Relaxed structures from a DFT study of interstitial O near the interface of amorphous HfO2 on amorphous Al2O3

They can include metastable forms and reference structures, such as a clean host or a free molecule. Learned potentials proposed many of the starting structures, and made any amorphous part.

A periodic cell (Al52Hf40O159), relaxed in r2SCAN:
251
Lattice="11 0 0 0 11 0 0 0 23.3476" pbc="T T T"
Hf 0.091 6.751 0.049
Al 1.075 1.618 0.062
O 0.659 4.593 0.061
O 7.147 7.75 0.051
O 6.631 2.354 0.163
O 9.212 3.649 0.311
Hf 5.18 9.337 0.463
Hf 4.575 2.037 0.626
O 3.649 5.307 0.565
Hf 1.664 9.686 0.614
Hf 8.527 1.869 0.86
O 1.918 7.582 1.123
O 10.415 8.485 1.132
Hf 8.415 9.044 1.089
O 2.136 0.619 1.209
O 10.756 1.983 1.225
O 4.604 7.483 1.203
O 7.356 5.506 1.445
O 8.795 10.956 1.555
O 3.593 9.723 1.707
O 6.548 9.804 1.772
O 5.098 3.624 1.945
Hf 10.95 3.885 1.964
Hf 5.247 5.62 1.963
O 10.248 6.005 2.027
O 4.735 1.077 2.341
O 1.7 3.171 2.615
O 1.305 9.533 2.663
O 7.423 1.852 2.796
O 1.655 4.623 2.922
Hf 3.041 8.063 2.871
Hf 2.894 0.279 3.14
Hf 10.839 8.022 3.144
Hf 8.399 5.399 3.203
O 8.559 8.928 3.168
Hf 7.528 10.906 3.339
O 9.523 3.662 3.425
O 3.991 6.392 3.448
O 6.605 6.486 3.573
Hf 5.393 2.636 3.757
O 1.507 7.053 3.779
O 3.647 1.813 4.331
O 7.14 4.083 4.308
O 9.439 6.892 4.27
O 3.525 9.507 4.287
O 9.053 0.535 4.528
O 1.41 0.779 4.457
O 4.531 4.295 4.561
Hf 2.593 5.329 4.692
Hf 7.474 7.986 4.753
O 6.496 9.859 4.777
Hf 8.475 2.559 4.945
O 10.864 9.034 4.932
O 6.508 1.658 5.248
Hf 10.867 0.026 5.429
O 1.895 3.608 5.53
Hf 5.697 5.64 5.606
O 5.627 7.686 5.713
O 7.67 6.22 5.922
Hf 4.685 9.44 5.986
O 10.34 2.111 6.119
O 1.25 6.102 6.117
O 4.174 0.361 6.237
Hf 2.618 1.717 6.159
O 9.988 5.123 6.173
Hf 10.424 7.221 6.182
O 8.633 8.649 6.224
O 3.739 6.03 6.374
O 8.124 3.184 6.84
O 1.432 0.041 6.867
Hf 0.592 4.17 6.998
O 4.318 2.886 7.056
Hf 5.693 1.337 7.223
O 0.876 8.236 7.372
O 9.919 10.652 7.361
O 6.193 5.006 7.488
Hf 8.351 5.106 7.508
O 7.738 0.853 7.612
Hf 7.944 9.878 7.584
O 5.893 10.147 7.626
Hf 2.493 6.99 7.735
O 3.641 8.769 7.71
O 1.569 2.488 7.85
O 9.517 6.946 7.929
Hf 9.461 1.824 8.027
O 10.046 3.828 8.418
O 1.455 5.343 8.432
Hf 0.621 9.981 8.397
Hf 4.862 4.068 8.682
O 3.857 0.855 8.758
O 6.019 2.408 8.964
O 4.073 5.947 9.266
O 10.983 0.834 9.367
O 8.37 9.277 9.379
Hf 4.228 9.949 9.394
O 8.319 5.466 9.559
Hf 2.167 1.707 9.652
O 3.141 3.559 9.713
O 2.105 10.358 9.762
O 2.211 7.346 9.929
Hf 9.408 7.343 9.905
O 10.962 8.696 9.942
O 8.867 2.173 9.961
O 5.738 8.468 9.963
Hf 2.111 5.24 10.324
O 5.781 10.947 10.427
Hf 9.538 4.037 10.508
O 0.753 3.749 10.555
O 5.547 4.009 10.802
Hf 5.53 1.898 10.889
Hf 4.489 7.162 10.861
O 10.529 6.036 10.995
Hf 7.189 9.613 11.056
O 3.614 8.983 11.236
Hf 10.125 0.851 11.282
O 3.649 1.551 11.291
Hf 1.485 8.917 11.388
O 8.329 7.88 11.501
O 1.22 1.431 11.604
O 8.175 0.286 11.746
O 8.198 4.416 12.026
Al 6.475 4.777 12.035
O 3.179 5.957 12.008
O 6.099 6.519 12.004
O 10.102 2.696 12.115
O 10.913 10.114 12.094
Al 0.809 3.157 12.236
Al 2.678 1.2 12.75
O 6.393 2.065 12.7
Al 10.713 6.261 12.769
O 1.08 7.443 12.828
Al 7.439 7.33 12.979
O 6.782 9.096 12.99
O 0.599 4.758 13.086
O 2.066 10.43 13.187
Al 8.05 1.326 13.317
O 2.17 2.882 13.38
O 9.03 6.314 13.535
Al 2.719 6.591 13.642
O 4.173 0.63 13.674
O 9.753 0.72 13.667
O 6.538 4.627 13.819
Al 8.322 4.528 13.946
Al 0.263 10.653 13.859
O 3.494 8.188 14.004
Al 5.557 1.53 14.215
O 8.556 2.794 14.288
Al 3.507 9.997 14.257
O 6.969 0.468 14.519
O 4.322 5.893 14.508
Al 1.461 4.035 14.68
O 6.722 7.294 14.734
Al 6.793 9.711 14.658
O 0.788 1.156 14.902
Al 10.135 2.076 14.921
Al 4.866 7.551 15.041
Al 5.361 4.64 15.106
O 1.891 5.782 15.054
O 10.761 9.585 15.162
O 5.168 2.856 15.325
O 10.761 3.766 15.313
O 5.144 9.495 15.285
O 8.173 9.165 15.616
O 8.356 5.18 15.773
O 2.971 10.719 15.778
Al 8.174 7.277 15.887
Al 2.134 1.276 16.046
O 2.324 3.146 16.003
O 9.952 7.033 16.156
O 9.525 1.166 16.322
Al 10.153 5.122 16.405
Al 0.027 8.412 16.443
Al 9.26 10.372 16.369
O 4.374 7.433 16.723
Al 2.13 6.156 16.794
O 5.829 4.894 16.853
Al 4.369 10.249 16.954
O 5.211 0.747 17.076
Al 5.429 2.41 17.082
O 1.6 7.851 17.071
Al 7.6 4.583 17.314
O 0.626 5.405 17.333
O 7.175 2.791 17.352
O 7.393 7.208 17.509
Al 8.421 1.584 17.609
O 10.349 9.663 17.584
O 8.006 10.883 17.738
O 2.416 1.485 17.752
Al 2.497 3.329 17.794
Al 5.671 7.679 17.843
O 9.483 4.283 17.886
O 3.132 5.187 17.884
O 5.602 9.4 18.107
O 3.008 10.006 18.177
O 4.334 3.141 18.311
Al 4.852 4.996 18.405
Al 2.172 8.571 18.588
Al 6.989 10.114 18.926
O 1.122 3.489 18.99
Al 0.058 4.989 19.012
O 7.549 5.063 19.058
Al 2.723 0.443 19.222
O 9.062 2.023 19.164
O 5.409 6.6 19.171
Al 10.762 10.335 19.17
O 9.723 6.796 19.341
Al 7.981 6.887 19.291
O 0.726 8.917 19.537
O 0.917 0.564 19.605
Al 8.705 3.778 19.596
O 7.636 8.703 19.762
O 1.1 6.185 19.888
O 3.092 7.818 19.863
O 5.214 4.435 20.129
Al 1.066 2.244 20.247
O 6.761 0.353 20.273
O 2.825 1.921 20.279
Al 10.982 7.509 20.29
O 9.534 10.741 20.335
Al 3.995 3.194 20.428
O 10.115 4.327 20.503
O 3.893 10.565 20.472
Al 8.361 1.222 20.631
Al 2.663 6.217 20.716
O 7.802 2.966 20.948
Al 5.711 5.938 20.925
Al 4.007 8.802 21.042
O 2.906 4.441 21.146
O 7.333 6.741 21.108
Al 5.245 0.371 21.296
O 5.078 2.247 21.522
Al 7.357 8.495 21.552
O 4.331 6.836 21.671
O 5.692 9.21 21.706
O 0.392 2.499 21.878
O 10.948 8.098 21.94
Al 6.492 3.273 21.999
Al 9.893 10.583 22.054
Al 10.27 4.027 22.264
O 1.922 6.356 22.347
O 8.882 1.047 22.363
O 6.319 4.96 22.433
O 8.598 9.456 22.439
O 9.437 5.884 22.645
O 3.195 8.882 22.67
O 0.475 10.885 22.793
Al 2.438 4.445 22.899
Al 7.686 5.994 23.031
O 4.932 0.229 23.056
O 2.719 2.702 23.295
Al 3.319 7.001 23.286

A periodic cell (Al52Hf40O159, charge +2), relaxed in r2SCAN:
251
Lattice="11 0 0 0 11 0 0 0 23.3476" pbc="T T T"
O 0.691 4.578 0.043
O 6.613 2.467 0.071
Hf 0.111 6.711 0.068
O 7.219 7.715 0.079
O 9.381 3.585 0.39
O 3.643 5.316 0.542
Hf 5.149 9.39 0.474
Hf 4.601 2.102 0.596
Hf 1.629 9.688 0.631
Hf 8.387 1.865 0.849
O 1.898 7.575 1.109
O 10.415 8.467 1.133
Hf 8.416 9.062 1.096
O 2.018 0.634 1.246
O 10.749 2.017 1.177
O 4.594 7.511 1.188
O 8.768 0.002 1.529
O 7.414 5.435 1.464
O 3.548 9.751 1.694
O 6.539 9.813 1.771
Hf 5.274 5.645 1.923
O 5.096 3.658 1.956
Hf 10.944 3.913 1.978
O 10.292 5.948 2.017
O 4.667 1.121 2.299
O 1.813 3.19 2.497
O 7.333 1.843 2.731
O 1.299 9.522 2.679
O 1.732 4.539 2.9
Hf 3.044 8.055 2.866
Hf 2.878 0.284 3.151
Hf 10.854 8.037 3.16
O 8.564 8.973 3.172
Hf 8.386 5.384 3.256
O 9.547 3.638 3.428
O 3.984 6.364 3.408
Hf 7.514 10.917 3.363
O 6.603 6.496 3.538
Hf 5.382 2.644 3.758
O 1.515 7.025 3.764
O 9.445 6.903 4.246
O 3.638 1.819 4.334
O 7.147 4.068 4.313
O 3.523 9.499 4.274
O 1.387 0.808 4.442
O 9.054 0.564 4.508
O 4.537 4.293 4.6
Hf 2.629 5.353 4.746
Hf 7.467 7.995 4.739
O 6.479 9.857 4.765
O 10.867 9.041 4.935
Hf 8.472 2.562 4.995
O 6.519 1.642 5.225
Hf 10.86 0.04 5.439
O 1.886 3.622 5.517
Hf 5.708 5.64 5.628
O 5.63 7.684 5.705
O 7.681 6.201 5.881
Hf 4.675 9.435 5.993
O 10.326 2.119 6.136
O 1.241 6.116 6.122
O 4.176 0.365 6.217
Hf 2.625 1.728 6.18
O 9.979 5.125 6.17
Hf 10.407 7.23 6.189
O 8.621 8.652 6.213
O 3.736 6.051 6.372
O 1.431 0.051 6.858
O 8.099 3.189 6.864
Hf 0.58 4.17 7.004
O 4.323 2.892 7.062
Hf 5.689 1.334 7.238
O 0.853 8.247 7.375
O 9.918 10.654 7.363
O 6.193 5.04 7.511
Hf 8.351 5.115 7.526
O 7.735 0.849 7.613
Hf 7.945 9.872 7.595
O 5.89 10.142 7.617
Hf 2.462 7.006 7.75
O 3.632 8.771 7.71
O 1.57 2.495 7.847
O 9.494 6.956 7.929
Hf 9.456 1.819 8.056
O 10.035 3.831 8.42
O 1.462 5.329 8.425
Hf 0.626 9.996 8.407
O 3.861 0.849 8.731
Hf 4.858 4.077 8.704
O 6.017 2.414 8.968
O 4.055 5.973 9.279
O 10.984 0.84 9.37
O 8.377 9.281 9.39
Hf 4.238 9.942 9.397
O 8.325 5.472 9.573
Hf 2.175 1.716 9.66
O 3.139 3.572 9.717
O 2.115 10.365 9.766
O 2.119 7.349 9.899
Hf 9.405 7.342 9.917
O 8.866 2.173 9.977
O 5.76 8.469 9.965
O 10.955 8.715 9.95
Hf 2.088 5.253 10.335
O 5.789 10.947 10.421
O 0.756 3.735 10.549
Hf 9.545 4.036 10.524
O 5.548 4.016 10.807
Hf 5.552 1.895 10.896
Hf 4.551 7.14 10.878
O 10.546 6.034 10.993
Hf 7.2 9.618 11.072
O 3.614 8.938 11.207
Hf 10.132 0.853 11.3
O 3.664 1.549 11.277
Hf 1.485 8.918 11.395
O 8.347 7.889 11.516
O 1.235 1.427 11.604
O 8.181 0.289 11.761
O 8.207 4.402 12.038
O 3.182 5.987 11.99
O 6.134 6.504 12.017
O 10.119 2.698 12.129
Al 6.486 4.755 12.055
O 10.924 10.114 12.102
Al 0.829 3.152 12.239
Al 2.695 1.192 12.744
O 6.408 2.072 12.706
Al 10.725 6.261 12.772
O 1.086 7.45 12.832
Al 7.463 7.329 12.994
O 6.779 9.091 13
O 0.641 4.768 13.07
O 2.078 10.425 13.195
Al 8.06 1.321 13.338
O 2.19 2.874 13.383
O 9.044 6.303 13.535
Al 2.722 6.602 13.635
O 4.197 0.612 13.653
O 9.767 0.717 13.673
O 6.541 4.598 13.836
Al 0.277 10.652 13.873
Al 8.33 4.517 13.957
O 3.517 8.19 14.003
Al 5.565 1.529 14.204
O 8.566 2.785 14.307
Al 3.524 9.996 14.265
O 6.968 0.465 14.534
O 4.333 5.878 14.493
Al 1.482 4.051 14.673
O 6.726 7.286 14.74
Al 6.794 9.705 14.671
O 0.802 1.157 14.913
Al 10.151 2.075 14.928
Al 4.874 7.534 15.043
Al 5.35 4.612 15.109
O 1.914 5.798 15.054
O 10.77 9.588 15.18
O 10.776 3.773 15.292
O 5.152 9.486 15.324
O 5.156 2.818 15.352
O 8.18 9.158 15.62
O 8.363 5.177 15.771
O 3.009 10.753 15.781
Al 8.168 7.279 15.9
Al 2.152 1.297 16.042
O 2.344 3.162 16.002
O 9.948 7.026 16.161
O 9.545 1.154 16.33
Al 10.175 5.132 16.386
Al 0.027 8.398 16.449
Al 9.275 10.36 16.369
O 4.339 7.382 16.721
Al 2.189 6.177 16.796
O 5.824 4.853 16.862
Al 4.363 10.247 16.979
Al 5.439 2.407 17.114
O 1.593 7.852 17.095
O 5.196 0.745 17.217
O 7.187 2.776 17.347
Al 7.611 4.561 17.288
O 0.668 5.396 17.301
O 7.355 7.21 17.51
Al 8.431 1.57 17.605
O 10.339 9.634 17.602
O 8 10.874 17.737
O 2.458 1.511 17.753
Al 2.496 3.362 17.787
O 9.508 4.282 17.872
O 3.163 5.174 17.909
Al 5.629 7.652 17.851
O 5.572 9.369 18.129
O 2.977 10.01 18.176
O 4.357 3.147 18.396
Al 4.895 4.968 18.437
Al 2.135 8.585 18.61
Al 6.97 10.111 18.919
O 1.122 3.485 18.968
Al 0.067 4.984 18.964
O 7.551 5.059 19.021
Al 2.725 0.445 19.219
O 9.055 2.036 19.162
O 5.387 6.562 19.194
Al 10.735 10.325 19.179
O 9.709 6.767 19.27
Al 7.971 6.887 19.268
O 0.903 0.561 19.552
Al 8.722 3.794 19.574
O 0.701 8.916 19.599
O 1.1 6.186 19.848
O 7.631 8.702 19.768
O 3.091 7.833 19.856
Al 1.041 2.23 20.199
O 5.33 4.379 20.242
Al 10.942 7.465 20.245
O 6.75 0.359 20.27
O 2.792 1.911 20.295
O 9.517 10.775 20.341
Al 3.989 3.174 20.375
O 10.144 4.332 20.476
O 3.895 10.563 20.472
Al 8.327 1.255 20.617
Al 2.654 6.236 20.681
O 7.818 3.022 20.952
Al 5.703 5.974 20.963
Al 3.998 8.81 21.048
O 2.938 4.463 21.099
O 7.352 6.732 21.111
Al 5.237 0.382 21.288
O 5.042 2.225 21.494
Al 7.368 8.496 21.557
O 4.317 6.868 21.67
O 5.69 9.196 21.742
O 0.383 2.481 21.846
Al 6.39 3.382 21.829
O 10.763 7.92 21.917
Al 9.841 10.646 22.058
Al 10.315 4.006 22.217
O 1.915 6.368 22.32
O 8.838 1.097 22.359
O 6.269 5.017 22.5
O 8.573 9.5 22.451
O 9.414 5.698 22.687
O 3.157 8.905 22.667
O 0.45 10.871 22.768
Al 2.458 4.458 22.854
O 4.938 0.268 23.06
Al 7.677 5.982 23.058
Al 1.092 1.61 23.336
O 2.714 2.701 23.271
Al 3.311 7.019 23.271

A periodic cell (Al52Hf40O159, charge -1, net moment 1 μB), relaxed in r2SCAN:
251
Lattice="11 0 0 0 11 0 0 0 23.3476" pbc="T T T"
Al 3.278 7.161 0.006
O 0.786 4.476 0.152
Hf 0.039 6.446 0.288
Hf 1.219 9.523 0.371
Hf 4.727 2.315 0.453
O 9.751 3.007 0.543
O 3.75 5.47 0.529
O 2.525 0.131 0.605
O 6.964 7.28 0.574
Hf 8.169 1.886 0.837
Hf 4.534 9.977 0.999
Hf 8.069 8.935 1.098
O 10.219 9.395 1.109
O 1.621 7.595 1.172
O 4.333 7.871 1.321
O 9.576 7.48 1.379
O 8.433 0.052 1.516
O 7.504 5.017 1.578
O 1.052 1.843 1.658
Hf 5.349 5.898 1.849
O 6.308 9.787 1.835
O 5.091 3.813 1.937
O 4.466 1.221 2.046
O 10.234 5.402 2.062
Hf 0.109 3.623 2.211
O 1.228 9.789 2.509
O 7.08 1.858 2.675
Hf 2.438 0.697 2.796
O 3.663 9.985 2.804
O 1.695 4.355 3.043
Hf 2.801 8.117 3.119
Hf 10.6 8.471 3.059
O 8.437 9.106 3.198
Hf 8.488 5.261 3.3
O 3.839 6.363 3.296
Hf 7.343 10.938 3.371
O 6.596 6.481 3.49
O 9.541 3.409 3.559
Hf 5.301 2.69 3.652
O 1.073 7.248 3.716
O 9.414 6.997 4.136
O 3.512 1.859 4.17
O 1.256 0.918 4.434
O 7.097 4.011 4.363
O 8.939 0.571 4.503
O 4.514 4.297 4.576
Hf 2.614 5.191 4.562
Hf 7.466 7.954 4.717
O 6.344 9.77 4.747
O 10.728 9.219 4.93
O 3.152 8.491 5.04
Hf 8.365 2.519 5.057
O 6.42 1.588 5.165
Hf 10.764 0.15 5.476
O 1.912 3.548 5.571
Hf 5.737 5.577 5.635
O 7.76 6.095 5.763
O 5.745 7.597 5.851
O 1.35 6.078 6.029
Hf 10.565 7.208 5.991
Hf 4.634 9.298 6.008
O 4.154 0.269 6.093
Hf 2.624 1.666 6.093
O 10.072 5.102 6.074
O 10.286 2.111 6.182
O 8.576 8.623 6.217
O 3.834 5.843 6.504
O 1.413 0.053 6.819
O 8.113 3.207 6.919
O 4.333 2.837 6.976
Hf 0.643 4.167 6.999
Hf 5.641 1.255 7.172
O 0.929 8.248 7.272
O 9.902 10.649 7.406
O 7.725 0.85 7.481
O 6.298 5.032 7.52
Hf 8.448 5.15 7.459
Hf 2.566 6.981 7.622
Hf 7.922 9.858 7.558
O 5.877 10.133 7.678
O 1.6 2.461 7.835
O 9.652 6.935 7.82
O 3.711 8.714 7.849
Hf 9.42 1.829 8.069
Hf 0.652 9.954 8.338
O 10.084 3.838 8.41
O 1.504 5.375 8.394
Hf 4.867 4.07 8.577
O 3.87 0.818 8.67
O 5.991 2.395 8.897
O 4.12 5.927 9.3
O 8.388 9.245 9.346
O 10.998 0.845 9.363
Hf 4.286 9.952 9.414
O 8.388 5.513 9.519
Hf 2.21 1.683 9.604
O 3.189 3.537 9.679
O 2.125 10.359 9.737
Hf 9.444 7.348 9.826
O 2.233 7.34 9.94
O 10.998 8.706 9.899
O 8.852 2.209 9.981
O 5.794 8.473 10.015
Hf 2.186 5.258 10.279
O 5.872 10.971 10.405
Hf 9.585 4.075 10.5
O 0.789 3.807 10.552
Hf 5.593 1.926 10.845
O 5.619 4.013 10.775
Hf 4.534 7.158 10.864
O 10.54 6.068 10.992
Hf 7.257 9.614 11.049
O 3.718 1.516 11.246
O 3.644 8.985 11.237
Hf 10.199 0.856 11.275
Hf 1.528 8.903 11.334
O 8.386 7.876 11.473
O 1.284 1.462 11.583
O 8.259 0.28 11.751
O 8.249 4.452 12.031
Al 6.516 4.771 12.04
O 3.211 5.96 12.008
O 6.141 6.513 12.021
O 10.161 2.709 12.1
O 10.979 10.125 12.094
Al 0.867 3.19 12.219
Al 2.74 1.219 12.722
O 6.47 2.078 12.674
Al 10.747 6.286 12.753
O 1.118 7.461 12.827
Al 7.496 7.339 12.958
O 6.851 9.102 12.991
O 0.629 4.782 13.102
O 2.126 10.464 13.208
Al 8.124 1.333 13.308
O 2.236 2.919 13.357
O 9.072 6.343 13.553
Al 2.739 6.615 13.625
O 4.242 0.653 13.654
O 9.82 0.73 13.682
O 6.58 4.596 13.836
Al 0.333 10.666 13.864
Al 8.37 4.544 13.954
O 3.54 8.199 13.997
Al 5.63 1.552 14.176
O 8.631 2.81 14.283
Al 3.574 10.021 14.254
O 7.024 0.479 14.513
O 4.371 5.871 14.488
Al 1.521 4.084 14.673
O 6.757 7.3 14.73
Al 6.839 9.715 14.66
O 0.864 1.194 14.886
Al 10.215 2.105 14.913
Al 4.901 7.537 15.018
Al 5.394 4.617 15.12
O 1.944 5.836 15.071
O 10.826 9.629 15.214
O 10.835 3.794 15.343
O 5.183 9.502 15.287
O 5.236 2.81 15.374
O 8.228 9.172 15.617
O 8.421 5.189 15.785
O 3.057 10.786 15.778
Al 8.208 7.288 15.88
Al 2.193 1.331 16.035
O 2.408 3.19 15.982
O 9.982 7.064 16.199
O 9.642 1.199 16.325
Al 10.24 5.163 16.428
Al 9.33 10.399 16.362
Al 0.057 8.439 16.501
O 4.333 7.36 16.686
Al 2.258 6.242 16.812
O 5.864 4.878 16.874
Al 4.348 10.292 16.997
Al 5.512 2.398 17.144
O 1.623 7.908 17.152
O 5.287 0.73 17.295
Al 7.65 4.638 17.331
O 7.256 2.828 17.372
O 0.713 5.491 17.354
O 7.376 7.163 17.485
Al 8.523 1.633 17.586
O 10.359 9.676 17.645
O 8.023 10.955 17.623
O 2.491 1.537 17.741
Al 2.547 3.377 17.775
Al 5.636 7.63 17.818
O 9.576 4.339 17.918
O 3.199 5.176 17.888
O 5.545 9.349 18.038
O 2.961 10.052 18.203
O 4.412 3.162 18.396
Al 4.913 4.981 18.446
Al 2.111 8.641 18.694
Al 6.901 10.232 18.731
O 1.174 3.536 18.936
Al 0.155 5.041 19.038
O 7.631 5.107 19.073
Al 2.697 0.496 19.246
O 9.161 2.013 19.154
O 5.348 6.58 19.173
Al 8.022 6.951 19.279
Al 10.705 10.349 19.264
O 0.867 0.619 19.54
O 9.748 6.838 19.496
O 7.67 8.835 19.523
Al 8.83 3.809 19.591
O 0.684 8.955 19.712
O 3.083 7.902 19.924
O 1.132 6.244 19.959
O 6.745 0.407 20.125
Al 1.008 2.297 20.187
O 5.369 4.429 20.25
O 2.764 1.986 20.272
Al 3.994 3.2 20.382
O 9.481 10.736 20.441
O 10.278 4.211 20.536
Al 10.997 7.519 20.498
O 3.796 10.645 20.536
Al 8.321 1.24 20.583
Al 2.705 6.3 20.775
O 7.86 3.01 20.868
Al 5.734 6.085 20.988
O 7.289 6.966 21.017
O 3.006 4.524 21.113
Al 3.982 8.881 21.136
Al 7.256 8.71 21.238
Al 5.301 0.301 21.275
O 5.093 2.233 21.401
O 5.664 9.367 21.537
Al 6.404 3.486 21.627
O 4.331 6.96 21.709
O 0.529 2.439 21.896
O 10.97 8.007 22.219
Al 9.631 10.59 22.211
O 8.585 1.011 22.358
Al 10.392 3.834 22.364
O 6.396 5.087 22.396
O 1.943 6.338 22.411
O 8.373 9.325 22.453
O 0.279 0.01 22.724
O 9.424 5.448 22.731
O 3.077 8.942 22.738
Al 2.522 4.559 22.892
O 5.2 0.4 23.056
Al 1.414 1.521 23.248
O 2.863 2.789 23.214
O 6.642 2.736 23.283
Al 7.759 5.78 23.319
